First-principles data

We ran rev-vdW-DF2 on the loss of one I atom from adsorbed RuI3 to the Ru(0001) surface, leaving RuI2* and I* and found that its dTS(Ru-I), breaking bond is 3.78 Å, its absolute value of the transition-state imaginary frequency, frozen slab is 43 cm⁻¹, its total net Bader charge of the adsorbed species in the TS geometry is -0.44 e and its ΔZPE‡ (forward) is 0.00 eV.